{"formula": "SiSn", "sg": "R3m, no. 160", "xc": "GFN1-xTB (tight binding)", "atomic volume [A^3/atom]": 27.5}
{"formula": "Ni20B6Sn3", "sg": "Fm-3m, no. 225", "case": "under uniaxial strain of -1.5% in the [111] direction", "xc": "DFT (r2SCAN)", "maximum local spin moment [μB]": 0.060, "strain energy [meV/atom]": 1.836, "stress along the uniaxial loading direction (positive for tension) [GPa]": -3.836}